Simulation summary

crystal, symmetry, theory, result
cesium rubidium manganese chloride Cs2RbMnCl6, I4/mmm, r2SCAN+U+rVV10, electron occupation of the 5p subshell per cesium atom 6.0; occupied Cs 5p band centre relative to the VBM -6.97 eV; electron occupation of the 4p subshell per rubidium atom 6.0; occupied Rb 4p band centre relative to the VBM -9.32 eV; electron occupation of the 3d subshell per manganese atom 5.0; occupied Mn 3d band centre relative to the VBM -3.92 eV
magnesium tin germanide Mg5Sn2Ge2, Cmce, DFT-r2SCAN, electron occupation of the 5s subshell per tin atom 1.8; barycentre of the filled part of the Sn 5s band referenced to the Fermi energy -7.29 eV; electron occupation of the 5p subshell per tin atom 3.5; barycentre of the filled part of the Sn 5p band referenced to the Fermi energy -2.60 eV; electron occupation of the 4s subshell per germanium atom 1.7; barycentre of the filled part of the Ge 4s band referenced to the Fermi energy -8.95 eV
GeO, P212121, DFT-r2SCAN, electron occupation of the 4s subshell per germanium atom 1.5; occupied Ge 4s band centre relative to the VBM -6.00 eV; electron occupation of the 4p subshell per germanium atom 1.4; occupied Ge 4p band centre relative to the VBM -4.32 eV; electron occupation of the 2p subshell per oxygen atom 4.9; occupied O 2p band centre relative to the VBM -5.20 eV
intermetallic Pd4PtAg3, C2/m, DFT-r2SCAN, electron occupation of the 4d subshell per palladium atom 9.4; barycentre of the filled part of the Pd 4d band referenced to the Fermi energy -2.20 eV; electron occupation of the 5d subshell per platinum atom 9.2; barycentre of the filled part of the Pt 5d band referenced to the Fermi energy -2.39 eV; electron occupation of the 4d subshell per silver atom 9.8; barycentre of the filled part of the Ag 4d band referenced to the Fermi energy -4.26 eV
TlC3H2Se, P-1, DFT-r2SCAN, electron occupation of the 6s subshell per thallium atom 1.9; occupied Tl 6s band centre relative to the VBM -4.81 eV; electron occupation of the 6p subshell per thallium atom 0.9; electron occupation of the 2p subshell per carbon atom 3.1; electron occupation of the 1s subshell per hydrogen atom 0.7; occupied H 1s band centre relative to the VBM -6.95 eV
intermetallic Y5Zn2Al, I4/mcm, DFT-r2SCAN, electron occupation of the 4d subshell per yttrium atom 2.2; barycentre of the filled part of the Y 4d band referenced to the Fermi energy -1.26 eV; electron occupation of the 3d subshell per zinc atom 9.9; barycentre of the filled part of the Zn 3d band referenced to the Fermi energy -7.09 eV; electron occupation of the 3p subshell per aluminum atom 2.7; barycentre of the filled part of the Al 3p band referenced to the Fermi energy -1.37 eV
intermetallic Sc6CoIn2, P-62m, DFT-r2SCAN, electron occupation of the 3d subshell per scandium atom 1.8; barycentre of the filled part of the Sc 3d band referenced to the Fermi energy -1.25 eV; electron occupation of the 3d subshell per cobalt atom 7.9; barycentre of the filled part of the Co 3d band referenced to the Fermi energy -1.86 eV; electron occupation of the 5s subshell per indium atom 1.3; barycentre of the filled part of the In 5s band referenced to the Fermi energy -5.72 eV
indium sulfide In2S3, R-3, DFT-r2SCAN, electron occupation of the 5s subshell per indium atom 0.9; occupied In 5s band centre relative to the VBM -5.65 eV; electron occupation of the 5p subshell per indium atom 1.5; electron occupation of the 3p subshell per sulfur atom 4.7; occupied S 3p band centre relative to the VBM -1.91 eV
intermetallic SrMg9Pt2, I41/amd, DFT-r2SCAN, electron occupation of the 5d subshell per platinum atom 9.5; barycentre of the filled part of the Pt 5d band referenced to the Fermi energy -3.28 eV
thallium scandium nitride TlSc3N2, P63/mmc, DFT-r2SCAN, electron occupation of the 2p subshell per nitrogen atom 4.2; barycentre of the filled part of the N 2p band referenced to the Fermi energy -4.12 eV
Na2HgNiF6, P21/c, r2SCAN+U, electron occupation of the 5d subshell per mercury atom 9.9; occupied Hg 5d band centre relative to the VBM -4.40 eV; electron occupation of the 3d subshell per nickel atom 8.1; occupied Ni 3d band centre relative to the VBM -1.74 eV; electron occupation of the 2p subshell per fluorine atom 5.7; occupied F 2p band centre relative to the VBM -2.92 eV
C22H20Ag2F6N4O6S2, P-1, r2SCAN+rVV10, electron occupation of the 2p subshell per nitrogen atom 3.5; occupied N 2p band centre relative to the VBM -4.47 eV; electron occupation of the 1s subshell per hydrogen atom 0.7; occupied H 1s band centre relative to the VBM -5.60 eV; electron occupation of the 3p subshell per sulfur atom 1.4; occupied S 3p band centre relative to the VBM -6.77 eV